Computed values

Q: What does r2SCAN give for an O atom (bonded to 1 In, 1 Ga and 2 Zn; to 1 In, 1 Ga and 1 Zn without the defect; 2.96 Å from the defect) at an O vacancy with one H 2.7 Å away (charge -1; as H on metal; the missing O was bonded to 2 In and 1 Ga; the metals nearest to the vacant site are In at 1.5 Å, Ga at 1.7 Å, In at 2.9 Å, Zn at 3.2 Å and In at 3.3 Å) in amorphous oxide with a metal composition of In:Ga:Zn = 3:1:1 (remark: not checked against measurements; a learned potential made the glass; metals trap two of the electrons, and in HSE06 such forms are almost never as stable as charge +1; includes a lasting rearrangement of the glass; without the cell's charged background, about 0.2 eV higher per unit of positive charge; with the core hole its sign may differ)?
A: The initial-state O 1s binding-energy shift (relative to its element's mean in the defect-free film) is -0.06 eV and the initial-state O 1s binding-energy shift (relative to the same atom without the defect) is -0.22 eV.

Q: What does r2SCAN give for an O atom (bonded to 3 Ga; 3.82 Å from the defect) at interstitial H (charge +1; as a hydroxyl; nearest metals Ga at 2.4 Å, Ga at 2.5 Å, Ga at 2.7 Å, Ga at 3.0 Å and Ga at 3.5 Å) in Ga2O3 (amorphous) (remark: not checked against measurements; a learned potential made the glass; includes a lasting rearrangement of the glass; without the cell's charged background, about 0.2 eV higher per unit of positive charge; with the core hole its sign may differ)?
A: The initial-state O 1s binding-energy shift (relative to its element's mean in the defect-free film) is -0.29 eV and the initial-state O 1s binding-energy shift (relative to the same atom without the defect) is 0.00 eV.

Q: What does r2SCAN give for an O atom (neighbours Ga at 1.90 Å (which has 4 O), Ga at 1.94 Å (4 O), Ga at 2.03 Å (6 O), In at 2.38 Å (6 O); 3.9 Å from the defect) at an O vacancy (charge +2; the missing O was bonded to 3 Ga; nearest metals Ga at 2.2 Å, Ga at 2.2 Å, Ga at 2.8 Å, Ga at 2.9 Å and Ga at 3.5 Å) in amorphous In-Ga oxide (In:Ga = 1:1) (remark: not checked against measurements; a learned potential made the glass; without the cell's charged background, about 0.2 eV higher per unit of positive charge; with the core hole its sign may differ)?
A: The initial-state O 1s binding-energy shift (relative to its element's mean in the defect-free film) is 1.02 eV and the initial-state O 1s binding-energy shift (relative to the same atom without the defect) is 0.70 eV.

Q: What does r2SCAN give for an O atom (neighbours Zn at 1.93 Å (which has 4 O), Zn at 1.97 Å (4 O), Zn at 1.97 Å (4 O), In at 2.20 Å (5 O); 2.74 Å from the defect) at an O vacancy (charge 0; the missing O was bonded to 2 In and 2 Zn; nearest metals Zn at 1.7 Å, In at 2.1 Å, In at 2.1 Å, Zn at 2.7 Å and Zn at 3.3 Å) in amorphous indium-zinc oxide (1:2 In:Zn) (remark: not checked against measurements; a learned potential made the glass; it may ionize in a larger cell; with the core hole its sign may differ)?
A: The initial-state O 1s binding-energy shift (relative to its element's mean in the defect-free film) is 0.32 eV and the initial-state O 1s binding-energy shift (relative to the same atom without the defect) is 0.36 eV.

Task: estimate the r2SCAN result for an O atom (bonded to 1 In and 3 Zn; 3.33 Å from the defect) at interstitial H (charge -1; as a hydroxyl; nearest metals Zn at 2.5 Å, Zn at 2.6 Å, Ga at 2.6 Å, Zn at 2.7 Å and Zn at 3.0 Å) in amorphous oxide with a metal composition of In:Ga:Zn = 5:1:6 (remark: not checked against measurements; a learned potential made the glass; it may ionize in a larger cell; metals trap two of the electrons, and in HSE06 such forms are almost never as stable as charge +1; includes a lasting rearrangement of the glass; without the cell's charged background, about 0.2 eV higher per unit of positive charge; with the core hole its sign may differ).
Answer: initial-state O 1s binding-energy shift (relative to its element's mean in the defect-free film) 0.21 eV and initial-state O 1s binding-energy shift (relative to the same atom without the defect) -0.33 eV

Q: What does r2SCAN give for an O atom (bonded to 4 Zn; 3.41 Å from the defect) (the higher in shift of 2 such) at interstitial H (charge +1; as a hydroxyl; nearest metals Zn at 2.2 Å, Zn at 2.4 Å, Zn at 2.6 Å, Zn at 2.7 Å and In at 2.8 Å) in amorphous indium-zinc oxide (1:5 In:Zn) (remark: not checked against measurements; a learned potential made the glass; without the cell's charged background, about 0.2 eV higher per unit of positive charge; with the core hole its sign may differ)?
A: The initial-state O 1s binding-energy shift (relative to its element's mean in the defect-free film) is 0.28 eV and the initial-state O 1s binding-energy shift (relative to the same atom without the defect) is 0.12 eV.

Task: estimate the r2SCAN result for an O atom (bonded to 1 In, 1 Ga and 1 Zn; to 2 In, 1 Ga and 1 Zn without the defect; 2.24 Å from the defect) at an O vacancy (charge +2; the missing O was bonded to 1 In, 1 Ga and 2 Zn; nearest metals Zn at 1.9 Å, Ga at 2.2 Å, In at 2.6 Å, Zn at 2.7 Å and Zn at 3.0 Å) in amorphous InGaZnO4 of low density (4.75 g/cm³) (remark: not checked against measurements; a learned potential made the glass; includes a lasting rearrangement of the glass; without the cell's charged background, about 0.2 eV higher per unit of positive charge; with the core hole its sign may differ).
Answer: initial-state O 1s binding-energy shift (relative to its element's mean in the defect-free film) -0.06 eV and initial-state O 1s binding-energy shift (relative to the same atom without the defect) 0.01 eV

Task: estimate the r2SCAN result for an O atom (bonded to 1 Ga and 2 Zn; to 1 Ga and 3 Zn without the defect; 3.77 Å from the defect) at interstitial H (charge -1; as a hydroxyl; nearest metals Zn at 2.4 Å, Zn at 2.4 Å, Zn at 2.4 Å, Zn at 2.7 Å and Ga at 2.9 Å) in amorphous gallium-zinc oxide (1:2 Ga:Zn) (remark: not checked against measurements; a learned potential made the glass; it may ionize in a larger cell; metals trap two of the electrons, and in HSE06 such forms are almost never as stable as charge +1; includes a lasting rearrangement of the glass; without the cell's charged background, about 0.2 eV higher per unit of positive charge; with the core hole its sign may differ).
Answer: initial-state O 1s binding-energy shift (relative to its element's mean in the defect-free film) -0.43 eV and initial-state O 1s binding-energy shift (relative to the same atom without the defect) -0.21 eV

Q: What does r2SCAN give for an O atom (bonded to 2 Ga and 1 Zn; 3.86 Å from the defect) at an O vacancy holding one H (charge -1; as H on metal; the missing O was bonded to 3 Ga; nearest metals Ga at 1.8 Å, Ga at 1.8 Å, Ga at 1.9 Å, Zn at 3.6 Å and Ga at 3.6 Å) in amorphous gallium-zinc oxide (5:1 Ga:Zn) (remark: not checked against measurements; a learned potential made the glass; metals trap two of the electrons; without the cell's charged background, about 0.2 eV higher per unit of positive charge; with the core hole its sign may differ)?
A: The initial-state O 1s binding-energy shift (relative to its element's mean in the defect-free film) is 0.01 eV and the initial-state O 1s binding-energy shift (relative to the same atom without the defect) is -0.09 eV.

Task: estimate the r2SCAN result for an O atom (neighbours Ga at 1.83 Å (which has 4 O), Zn at 2.07 Å (5 O), In at 2.20 Å (6 O), Ga at 2.32 Å (5 O); 2.97 Å from the defect) at interstitial H (charge -1; as H on metal; nearest metals Ga at 1.6 Å, Ga at 2.9 Å, In at 3.0 Å, Zn at 3.5 Å and Ga at 3.5 Å) in amorphous oxide with a metal composition of In:Ga:Zn = 3:2:1 (remark: not checked against measurements; a learned potential made the glass; usually not the lowest form at this charge; without the cell's charged background, about 0.2 eV higher per unit of positive charge; with the core hole its sign may differ).
Answer: initial-state O 1s binding-energy shift (relative to its element's mean in the defect-free film) -0.13 eV and initial-state O 1s binding-energy shift (relative to the same atom without the defect) -0.44 eV

Task: estimate the r2SCAN result for an O atom (bonded to 3 In; to 4 In without the defect; 2.88 Å from the defect) at an O vacancy holding one H (charge -1; as H on metal; the missing O was bonded to 4 In; nearest metals In at 1.7 Å, In at 2.4 Å, In at 2.4 Å, In at 2.8 Å and Zn at 3.4 Å) in amorphous indium-zinc oxide (5:1 In:Zn) (remark: not checked against measurements; a learned potential made the glass; metals trap two of the electrons, and in HSE06 such forms are almost never as stable as charge +1; without the cell's charged background, about 0.2 eV higher per unit of positive charge; with the core hole its sign may differ).
Answer: initial-state O 1s binding-energy shift (relative to its element's mean in the defect-free film) -0.03 eV and initial-state O 1s binding-energy shift (relative to the same atom without the defect) -0.38 eV

Q: What does r2SCAN give for an O atom (bonded to 3 In and 1 Zn; 2.91 Å from the defect) at an O vacancy holding one H (charge +1; as H on metal; the missing O was bonded to 3 In; nearest metals In at 2.1 Å, In at 2.2 Å, In at 2.6 Å, Ga at 2.7 Å and Ga at 3.2 Å) in amorphous oxide with a metal composition of In:Ga:Zn = 2:1:3 (remark: not checked against measurements; a learned potential made the glass; without the cell's charged background, about 0.2 eV higher per unit of positive charge; with the core hole its sign may differ)?
A: The initial-state O 1s binding-energy shift (relative to its element's mean in the defect-free film) is 0.14 eV and the initial-state O 1s binding-energy shift (relative to the same atom without the defect) is 0.10 eV.

Q: What does r2SCAN give for an O atom (bonded to 3 In and 1 Ga; to 3 In without the defect; 2.47 Å from the defect) at an O vacancy with one H 2.6 Å away (charge -1; as H on metal; the missing O was bonded to 3 In; the metals nearest to the vacant site are In at 1.6 Å, In at 2.2 Å, In at 2.5 Å, In at 2.8 Å and Ga at 3.0 Å) in amorphous indium-gallium oxide (3:1 In:Ga) (remark: not checked against measurements; a learned potential made the glass; it may ionize in a larger cell; metals trap two of the electrons, and in HSE06 such forms are almost never as stable as charge +1; without the cell's charged background, about 0.2 eV higher per unit of positive charge; with the core hole its sign may differ)?
A: The initial-state O 1s binding-energy shift (relative to its element's mean in the defect-free film) is 0.08 eV and the initial-state O 1s binding-energy shift (relative to the same atom without the defect) is -0.04 eV.

Task: estimate the r2SCAN result for an O atom (bonded to 1 Ga and 3 Zn; 2.75 Å from the defect) at an O vacancy holding one H (charge -1; as H on metal; the missing O was bonded to 1 Ga and 3 Zn; nearest metals Ga at 1.7 Å, Zn at 1.8 Å, Zn at 2.3 Å, Zn at 2.6 Å and Zn at 3.1 Å) in amorphous gallium-zinc oxide (1:5 Ga:Zn) (remark: not checked against measurements; a learned potential made the glass; it may ionize in a larger cell; metals trap two of the electrons, and in HSE06 such forms are almost never as stable as charge +1; without the cell's charged background, about 0.2 eV higher per unit of positive charge; with the core hole its sign may differ).
Answer: initial-state O 1s binding-energy shift (relative to its element's mean in the defect-free film) 0.15 eV and initial-state O 1s binding-energy shift (relative to the same atom without the defect) -0.19 eV

Q: What does r2SCAN give for an O atom (bonded to 2 Ga and 1 Zn; 3.48 Å from the defect) at interstitial H (charge +1; as a hydroxyl; nearest metals Ga at 2.5 Å, In at 2.6 Å, Zn at 2.7 Å, In at 2.8 Å and Ga at 2.8 Å) in amorphous oxide with a metal composition of In:Ga:Zn = 2:3:1 (remark: not checked against measurements; a learned potential made the glass; without the cell's charged background, about 0.2 eV higher per unit of positive charge; with the core hole its sign may differ)?
A: The initial-state O 1s binding-energy shift (relative to its element's mean in the defect-free film) is 0.23 eV and the initial-state O 1s binding-energy shift (relative to the same atom without the defect) is 0.14 eV.

Task: estimate the r2SCAN result for an O atom (bonded to 1 In and 3 Ga; to 1 In and 2 Ga without the defect; 2.34 Å from the defect) at an O vacancy (charge +2; the missing O was bonded to 3 Ga; nearest metals Ga at 2.0 Å, Ga at 2.1 Å, Ga at 2.2 Å, In at 3.2 Å and Ga at 3.7 Å) in amorphous indium-gallium oxide (1:2 In:Ga) (remark: not checked against measurements; a learned potential made the glass; includes a lasting rearrangement of the glass; without the cell's charged background, about 0.2 eV higher per unit of positive charge; with the core hole its sign may differ).
Answer: initial-state O 1s binding-energy shift (relative to its element's mean in the defect-free film) 0.75 eV and initial-state O 1s binding-energy shift (relative to the same atom without the defect) 0.54 eV

Task: estimate the r2SCAN result for an O atom (bonded to 4 In; 3.20 Å from the defect) at interstitial H (charge -1; as a hydroxyl; nearest metals In at 2.5 Å, In at 2.7 Å, In at 2.7 Å, In at 2.7 Å and In at 2.8 Å) in amorphous indium-gallium oxide (2:1 In:Ga) (remark: not checked against measurements; a learned potential made the glass; metals trap two of the electrons, and in HSE06 such forms are almost never as stable as charge +1; includes a lasting rearrangement of the glass; without the cell's charged background, about 0.2 eV higher per unit of positive charge; with the core hole its sign may differ).
Answer: initial-state O 1s binding-energy shift (relative to its element's mean in the defect-free film) -0.15 eV and initial-state O 1s binding-energy shift (relative to the same atom without the defect) 0.14 eV

Task: estimate the r2SCAN result for an O atom (bonded to 3 In; 3.27 Å from the defect) at interstitial H (charge -1; as a hydroxyl; nearest metals In at 2.6 Å, In at 2.7 Å, In at 2.8 Å, In at 3.5 Å and In at 3.6 Å) in In2O3 (amorphous) (remark: not checked against measurements; a learned potential made the glass; the structure isn't a minimum in HSE06; it may ionize in a larger cell; metals trap two of the electrons, and in HSE06 such forms are almost never as stable as charge +1; includes a lasting rearrangement of the glass; without the cell's charged background, about 0.2 eV higher per unit of positive charge; with the core hole its sign may differ).
Answer: initial-state O 1s binding-energy shift (relative to its element's mean in the defect-free film) -0.46 eV and initial-state O 1s binding-energy shift (relative to the same atom without the defect) 0.23 eV

Q: What does r2SCAN give for an O atom (bonded to 2 Ga; 1.42 Å from the defect) at interstitial H (charge +1; as a hydroxyl; nearest metals Ga at 2.3 Å, Ga at 2.5 Å, In at 2.5 Å, Ga at 2.6 Å and Ga at 3.0 Å) in amorphous indium-gallium oxide (1:5 In:Ga) (remark: not checked against measurements; a learned potential made the glass; without the cell's charged background, about 0.2 eV higher per unit of positive charge; with the core hole its sign may differ)?
A: The initial-state O 1s binding-energy shift (relative to its element's mean in the defect-free film) is -0.79 eV and the initial-state O 1s binding-energy shift (relative to the same atom without the defect) is 0.70 eV.

Task: estimate the r2SCAN result for an O atom (bonded to 1 In, 1 Ga and 1 Zn; 2.64 Å from the defect) at interstitial H (charge -1; as H on metal; nearest metals Ga at 1.6 Å, Ga at 1.8 Å, Zn at 2.8 Å, Ga at 3.1 Å and In at 3.2 Å) in amorphous oxide with a metal composition of In:Ga:Zn = 1:4:1 (remark: not checked against measurements; a learned potential made the glass; usually not the lowest form at this charge; without the cell's charged background, about 0.2 eV higher per unit of positive charge; with the core hole its sign may differ).
Answer: initial-state O 1s binding-energy shift (relative to its element's mean in the defect-free film) -0.84 eV and initial-state O 1s binding-energy shift (relative to the same atom without the defect) 0.02 eV

Q: What does r2SCAN give for an O atom (bonded to 2 Ga and 2 Zn; to 2 Ga and 1 Zn without the defect; 2.58 Å from the defect) at interstitial H (charge -1; as H on metal; nearest metals Zn at 1.6 Å, Zn at 2.2 Å, Zn at 2.4 Å, Zn at 2.8 Å and Ga at 2.8 Å) in amorphous gallium-zinc oxide (1:1 Ga:Zn) (remark: not checked against measurements; a learned potential made the glass; usually not the lowest form at this charge; includes a lasting rearrangement of the glass; without the cell's charged background, about 0.2 eV higher per unit of positive charge; with the core hole its sign may differ)?
A: The initial-state O 1s binding-energy shift (relative to its element's mean in the defect-free film) is -0.19 eV and the initial-state O 1s binding-energy shift (relative to the same atom without the defect) is -0.28 eV.

Q: What does r2SCAN give for an O atom (bonded to 2 In and 2 Zn; 2.92 Å from the defect) at an O vacancy (charge +2; the missing O was bonded to 1 In, 2 Ga and 1 Zn; nearest metals In at 2.1 Å, Zn at 2.3 Å, Ga at 2.4 Å, Ga at 2.4 Å and In at 2.8 Å) in amorphous In-Ga-Zn oxide (In:Ga:Zn = 1:3:2) (remark: not checked against measurements; a learned potential made the glass; without the cell's charged background, about 0.2 eV higher per unit of positive charge; with the core hole its sign may differ)?
A: The initial-state O 1s binding-energy shift (relative to its element's mean in the defect-free film) is -0.23 eV and the initial-state O 1s binding-energy shift (relative to the same atom without the defect) is 0.29 eV.

Q: What does r2SCAN give for an O atom (bonded to 1 Ga and 2 Zn; to 1 Ga and 3 Zn without the defect; 2.65 Å from the defect) at an O vacancy with one H 3.8 Å away (charge -1; as H on metal; the missing O was bonded to 1 In, 1 Ga and 2 Zn; the metals nearest to the vacant site are Zn at 1.6 Å, In at 1.6 Å, Zn at 2.1 Å, Zn at 2.4 Å and Ga at 2.9 Å) in amorphous oxide with a metal composition of In:Ga:Zn = 1:1:4 (remark: not checked against measurements; a learned potential made the glass; it may ionize in a larger cell; metals trap two of the electrons, and in HSE06 such forms are almost never as stable as charge +1; without the cell's charged background, about 0.2 eV higher per unit of positive charge; with the core hole its sign may differ)?
A: The initial-state O 1s binding-energy shift (relative to its element's mean in the defect-free film) is -0.24 eV and the initial-state O 1s binding-energy shift (relative to the same atom without the defect) is 0.01 eV.

Task: estimate the r2SCAN result for an O atom (bonded to 2 In and 2 Zn; 3.84 Å from the defect) at interstitial H (charge -1; as a hydroxyl; nearest metals In at 2.7 Å, In at 2.8 Å, Zn at 2.9 Å, In at 3.2 Å and In at 3.3 Å) in amorphous In-Ga-Zn oxide (In:Ga:Zn = 10:1:1) (remark: not checked against measurements; a learned potential made the glass; it may ionize in a larger cell; metals trap two of the electrons, and in HSE06 such forms are almost never as stable as charge +1; without the cell's charged background, about 0.2 eV higher per unit of positive charge; with the core hole its sign may differ).
Answer: initial-state O 1s binding-energy shift (relative to its element's mean in the defect-free film) -0.36 eV and initial-state O 1s binding-energy shift (relative to the same atom without the defect) -0.10 eV

Task: estimate the r2SCAN result for an O atom (bonded to 3 Ga; 3.87 Å from the defect) at interstitial H (charge -1; as a hydroxyl; nearest metals Zn at 2.3 Å, Ga at 2.4 Å, Ga at 2.5 Å, Zn at 2.6 Å and Ga at 3.3 Å) in amorphous gallium-zinc oxide (2:1 Ga:Zn) (remark: not checked against measurements; a learned potential made the glass; it may ionize in a larger cell; metals trap two of the electrons; without the cell's charged background, about 0.2 eV higher per unit of positive charge; with the core hole its sign may differ).
Answer: initial-state O 1s binding-energy shift (relative to its element's mean in the defect-free film) 0.54 eV and initial-state O 1s binding-energy shift (relative to the same atom without the defect) 0.00 eV

Q: What does r2SCAN give for an O atom (bonded to 3 In and 1 Ga; 3.16 Å from the defect) at interstitial H (charge -1; as H on metal; nearest metals In at 1.8 Å, In at 1.9 Å, Zn at 2.7 Å, Zn at 3.0 Å and In at 3.2 Å) in amorphous In-Ga-Zn oxide (In:Ga:Zn = 2:1:1) (remark: not checked against measurements; a learned potential made the glass; usually not the lowest form at this charge; without the cell's charged background, about 0.2 eV higher per unit of positive charge; with the core hole its sign may differ)?
A: The initial-state O 1s binding-energy shift (relative to its element's mean in the defect-free film) is -0.36 eV and the initial-state O 1s binding-energy shift (relative to the same atom without the defect) is 0.27 eV.

Task: estimate the r2SCAN result for an O atom (bonded to 2 In and 2 Zn; to 2 In and 1 Zn without the defect; 1.81 Å from the defect) at an O vacancy (charge +2; the missing O was bonded to 2 In and 2 Zn; nearest metals Zn at 1.8 Å, In at 2.3 Å, In at 2.3 Å, Zn at 2.8 Å and Ga at 3.3 Å) in amorphous oxide with a metal composition of In:Ga:Zn = 1:1:2 (remark: not checked against measurements; a learned potential made the glass; without the cell's charged background, about 0.2 eV higher per unit of positive charge; with the core hole its sign may differ).
Answer: initial-state O 1s binding-energy shift (relative to its element's mean in the defect-free film) 0.17 eV and initial-state O 1s binding-energy shift (relative to the same atom without the defect) 0.79 eV

Task: estimate the r2SCAN result for an O atom (bonded to 1 Ga and 2 Zn; 3.12 Å from the defect) at an O vacancy with one H 2.9 Å away (charge -1; as H on metal; the missing O was bonded to 1 Ga and 3 Zn; the metals nearest to the vacant site are Zn at 1.7 Å, Ga at 1.7 Å, Zn at 1.7 Å, Zn at 2.6 Å and Zn at 2.9 Å) in amorphous In-Ga-Zn oxide (In:Ga:Zn = 1:3:6) (remark: not checked against measurements; a learned potential made the glass; metals trap two of the electrons, and in HSE06 such forms are almost never as stable as charge +1; without the cell's charged background, about 0.2 eV higher per unit of positive charge; with the core hole its sign may differ).
Answer: initial-state O 1s binding-energy shift (relative to its element's mean in the defect-free film) -0.02 eV and initial-state O 1s binding-energy shift (relative to the same atom without the defect) -0.04 eV

Task: estimate the r2SCAN result for an O atom (bonded to 1 In, 1 Ga and 1 Zn; 2.73 Å from the defect) at an O vacancy (charge 0; the missing O was bonded to 3 In and 1 Ga; nearest metals In at 1.9 Å, In at 2.1 Å, In at 2.3 Å, Ga at 2.9 Å and Zn at 3.3 Å) in amorphous In-Ga-Zn oxide (In:Ga:Zn = 3:1:2) (remark: not checked against measurements; a learned potential made the glass; with the core hole its sign may differ).
Answer: initial-state O 1s binding-energy shift (relative to its element's mean in the defect-free film) -0.02 eV and initial-state O 1s binding-energy shift (relative to the same atom without the defect) 0.26 eV

Task: estimate the r2SCAN result for an O atom (bonded to 1 In and 2 Ga; 3.32 Å from the defect) at an O vacancy (charge +2; the missing O was bonded to 2 In, 1 Ga and 1 Zn; nearest metals Ga at 1.6 Å, Zn at 1.9 Å, In at 2.5 Å, In at 2.7 Å and In at 3.3 Å) in amorphous oxide with a metal composition of In:Ga:Zn = 2:1:2 (remark: not checked against measurements; a learned potential made the glass; includes a lasting rearrangement of the glass; without the cell's charged background, about 0.2 eV higher per unit of positive charge; with the core hole its sign may differ).
Answer: initial-state O 1s binding-energy shift (relative to its element's mean in the defect-free film) 0.17 eV and initial-state O 1s binding-energy shift (relative to the same atom without the defect) -0.38 eV

Q: What does r2SCAN give for an O atom (bonded to 1 In and 2 Ga; 2.90 Å from the defect) at an O vacancy (charge +2; the missing O was bonded to 1 In and 3 Ga; nearest metals In at 2.0 Å, Ga at 2.3 Å, Ga at 2.3 Å, Ga at 2.6 Å and Ga at 3.4 Å) in amorphous In-Ga-Zn oxide (In:Ga:Zn = 1:2:1) (remark: not checked against measurements; a learned potential made the glass; includes a lasting rearrangement of the glass; without the cell's charged background, about 0.2 eV higher per unit of positive charge; with the core hole its sign may differ)?
A: The initial-state O 1s binding-energy shift (relative to its element's mean in the defect-free film) is 0.11 eV and the initial-state O 1s binding-energy shift (relative to the same atom without the defect) is 0.00 eV.

Task: estimate the r2SCAN result for an O atom (bonded to 4 In; 2.59 Å from the defect) at an O vacancy holding two H (charge +2; as one H on metal and a hydroxyl; the missing O was bonded to 3 In and 1 Zn; nearest metals In at 2.1 Å, In at 2.1 Å, In at 2.6 Å, Zn at 2.9 Å and In at 3.2 Å) in amorphous indium-zinc oxide (2:1 In:Zn) (remark: not checked against measurements; a learned potential made the glass; without the cell's charged background, about 0.2 eV higher per unit of positive charge; with the core hole its sign may differ).
Answer: initial-state O 1s binding-energy shift (relative to its element's mean in the defect-free film) 0.35 eV and initial-state O 1s binding-energy shift (relative to the same atom without the defect) 0.44 eV